Simulation summary

Within HSE06, LaAl(BO₃)₂ [R-3, no. 148] is found to have an ε_inf of 3.14, an index of refraction (n) of 1.77, a linear birefringence of 0.077, a below-gap reflectance of 0.078 and an electronic polarizability of 10.5 Å³ per formula unit.
Within HSE06, Sr2FeH6 [Fm-3m] is found to have an ε_inf of 3.79, an index of refraction (n) of 1.95, a linear birefringence of 0.000, a below-gap reflectance of 0.103 and an electronic polarizability of 11.7 Å³ per formula unit.
Ba₂BN₂F [Pnma, no. 62] was studied in HSE06, where its ε_inf equals 3.48, its index of refraction (n) equals 1.87, its linear birefringence equals 0.119, its below-gap reflectance equals 0.091 and its electronic polarizability equals 12.7 Å³ per formula unit.
Within HSE06, Ba₃SrCa₂S₆ [C2/m, no. 12] is found to have an ε_inf of 4.40, an index of refraction (n) of 2.10, a linear birefringence of 0.012, a below-gap reflectance of 0.125 and an electronic polarizability of 43.0 Å³ per formula unit.
Within HSE06, La8Cu3O16 [P1] is found to have an ε_inf of 6.45, an index of refraction (n) of 2.54, a linear birefringence of 0.737, a below-gap reflectance of 0.189 and an electronic polarizability of 56.6 Å³ per formula unit.
Within r²SCAN and r²SCAN+rVV10, PuBr3-type neodymium tribromide is found to have an ε_inf of 4.20, an ε0 − ε∞ of 4.04, an index of refraction (n) of 2.05, a linear birefringence of 0.214, a below-gap reflectance of 0.118 and an electronic polarizability of 14.7 Å³ per formula unit.
AsPO₅ [C2/c, no. 15] was studied in HSE06, where its ε_inf equals 3.16, its index of refraction (n) equals 1.78, its linear birefringence equals 0.064, its below-gap reflectance equals 0.078 and its electronic polarizability equals 7.43 Å³ per formula unit.
Mg₄CdSe₅ [P3m1, no. 156] was studied in HSE06, where its ε_inf equals 4.55, its index of refraction (n) equals 2.13, its linear birefringence equals 0.015, its below-gap reflectance equals 0.131 and its electronic polarizability equals 34.3 Å³ per formula unit.